Calculated properties

O vacancy near the interface of monoclinic-phase HfO$_2$(001) on an amorphous SiO$_2$ layer, 5.9 Å from interface 2 on the m-HfO$_2$ side, 3-fold Hf-coordinated site by r2SCAN meta-GGA (remark: one site in one model; shallow levels aren't counted) => stable charge with the Fermi level at the VBM of monoclinic HfO2 2 e, stable charge with the Fermi level at the CBM of monoclinic HfO2 -1 e